Within PBE0-D3(BJ)//ωB97X-D3(BJ), the gas-phase dissociation HfCp(NMe2)2 → Hf(NMe2)2 + Cp (remark: not checked against measurements) is found to have a bond dissociation energy at 0 K of 4.24 eV.
An F atom (in F5W; bonded to W, and to Ru of the surface; F-W 2.04 Å, F-surface Ru 2.27 Å; one of 2 alike) of the adsorbed product of the step WF6 → WF5* + F* on bare Ru(0001) surface (surface concentration Γ = 0.99 nm⁻²) was studied in PBEsol ΔSCF on r2SCAN+rVV10 geometries (remark: not checked against measurements; the product may have lower forms), where its core-level F 1s binding-energy shift (relative to F bonded to W in gaseous WF6, after adding the adsorbate-free surface's work function) equals -4.45 eV.
Within PBEsol on HSE06 geometries, P on O's site in alpha-quartz SiO2 (space group P3221) (charge +1, spin 1, about C1 symmetry, nucleus: Si with 3 O at 1.58 to 1.60 Å and 1 P at 2.21 Å, 2.21 Å from the atom with the most spin) (remark: the ground state is unsure; the isotropic part lacks core polarization) is found to have an isotropic ²⁹Si hyperfine coupling a of -4.81 MHz and an axial ²⁹Si hyperfine coupling b (A∥ = a + 2b) of -1.77 MHz.
Within r2SCAN+rVV10, a free-standing (112) film of 8 cation layers cut from tetragonal (P42/nmc) HfO2 (indexed on a 3.6 × 3.6 × 5.2 Å cell, at -3% biaxial strain, bare) (remark: the same calculation in HSE06 missed its lab check; it may have no barrier to the lower form; only metastable; the k-mesh can miss a band edge) is found to have an ionisation energy (from the bulk band edge, mean of both faces) of 7.34 eV.